DFT results

a free-standing (011) film of 8 cation layers cut from polar orthorhombic (Pca21) ZrO2, polar axis c, with 3 HCl taken up on each face per 38 Å² cell | LDA on r2SCAN+rVV10 geometries (remark: not checked against measurements; includes the effect of the field from its faces' net charge; it may have no barrier to the lower form; rough, as the bare film leaves this phase; only metastable) | adsorption energy per HCl relative to the bare film (negative if favorable): -1.349 eV
gas-phase reaction HfCl4 + Si(NH2)(OSiH3)3 → Hf(NHSi(OSiH3)3)Cl3 + HCl, second reactant: a molecular model of an amino group on oxide; surface modeled: silicon oxynitride | r2SCAN-D4//ωB97X-D3(BJ) (remark: not checked against measurements; the pair has a much lower bound form, so the molecule may stay on the site instead; the new group bends back onto the metal, which a surface may not allow) | ΔH of reaction at 298 K: 34.8 kJ/mol
α-cristobalite SiO$_2$(101) with a single-silanol surface concentration of 4.9 × 10¹⁴ cm⁻², reaction O-TaCl4* + H → O-TaCl3* + HCl (ligand's removal by a hydrogen atom; following O-H* + TaCl5 → O-TaCl4* + HCl; the grafted Ta is bonded to one O and one OH of the surface), cell area 1.63 nm² | r2SCAN+rVV10 (remark: not checked against measurements) | barrier height ΔE‡ referenced to the adsorbed reactant state: 0.06 eV | energy of the activated complex with the isolated reactants taken as zero: 0.00 eV | E$_a$,rev (from adsorbed products): 0.82 eV | overall ΔE‡ including the desorption step (greatest rise from any state to any that follows it): 0.09 eV
MgAl2O4 spinel [Fd-3m], interstitial F | HSE06 hybrid DFT (remark: a lower state may be missing; the guest may have taken a host atom's site; a further charge may be stable; this method missed its lab check) | highest thermodynamically stable charge state: 1 e
gaseous SnH2Br⁻, anion of: bromodihydridotin | ωB97M-V//ωB97X-D3(BJ) | ground state multiplicity M: 1
reaction CHCHCHCHCHO* + O* → CHCHCHCCHO* + OH* on the Cu(111) surface | harmonic transition-state theory on optB88-vdW//rev-vdW-DF2 (remark: the same calculation in rev-vdW-DF2 missed its lab check on barriers) | log10(k$_f$/s⁻¹) at 200 °C, per site at unit coverages: 4.7 | log10(k$_f$/s⁻¹) at 300 °C, per site at unit coverages: 6.2 | log10(k$_f$/s⁻¹) at 400 °C, per site at unit coverages: 7.3 | 300 °C reverse rate constant per site at unit coverages, log10(k/s⁻¹): 4.8
HfO$_2$ in the monoclinic P21/c phase, film constrained in plane to the (101) net of the polar phase, biaxially strained by -3%, in its own energetically favored orientation | GGA-PBEsol (remark: not checked against measurements; the monoclinic phase is strongly distorted) | energy difference from the polar Pca2_1 film, E − E$_{film}$(Pca2_1): -14.8 meV per formula unit
B- and P-doped silica glass with B:P:Si = 3:2:14 (simulated as Si$_{28}$B$_6$P$_4$O$_{75}$), one Cl2 molecule, at one cell's bottleneck, in a ring of 7 Si, 3 B, 1 P and 11 O atoms, centred 1.73 Å from the nearest atom of the undisturbed glass, closest contact Cl to B 2.62 Å, at the transition state | r2SCAN+rVV10 (remark: the glass is a bond-switching model; bonds of the glass change) | highest harmonic vibrational wavenumber of the guest in the rigid glass: 580 cm⁻¹ | 2nd highest harmonic frequency from the guest-only partial Hessian: 180 cm⁻¹ | 3rd highest harmonic eigenfrequency of the guest with the glass immobilised: 180 cm⁻¹ | 4th highest harmonic vibrational wavenumber of the guest in the rigid glass: 150 cm⁻¹ | 5th highest harmonic vibrational wavenumber of the guest in the rigid glass: 110 cm⁻¹
O-site Cl dopant in amorphous InGaZnO (In/Ga/Zn = 2/1/2), charge -1, as a chloride ion, with two electrons trapped near it, with Cl bonded to Zn at 2.35 Å, Ga at 2.45 Å, Zn at 2.53 Å, In at 2.82 Å | r2SCAN meta-GGA (remark: a learned potential made the glass; in a larger cell the conduction band may take its electrons) | highest harmonic wavenumber of the defect with the host atoms frozen: 238 cm⁻¹ | AIM charge q(Cl) of that atom: -0.67 e
gas-phase dissociation TeMeCl → TeMe + Cl | PBE0-D3(BJ)//ωB97X-D3(BJ) (remark: not checked against measurements) | bond dissociation energy at 0 K: 2.65 eV
amorphous indium gallium oxide with an atomic In:Ga ratio of 3:1, O atom (neighbours In at 2.04 Å (which has 6 O), In at 2.06 Å (5 O), In at 2.07 Å (3 O); 3.63 Å from the defect) at an O vacancy (charge 0; the missing O was bonded to 4 In; nearest metals In at 1.8 Å, In at 2.2 Å, In at 2.3 Å, In at 2.4 Å and Ga at 3.6 Å) | HSE06 ΔSCF on r2SCAN geometries (remark: not checked against measurements; a learned potential made the glass) | O 1s core-level binding energy shift relative to the O average in the defect-free film: -0.57 eV
the gas-phase protolysis SiH3N(CH3)2 + HCl → SiH3Cl + HN(CH3)2 | CCSD(T)//ωB97X-D3(BJ) (remark: the same calculation in ωB97M-V missed its lab check on activation energies) | enthalpic barrier at 298 K from infinitely separated reactants along the singlet reaction path: -21.3 kJ/mol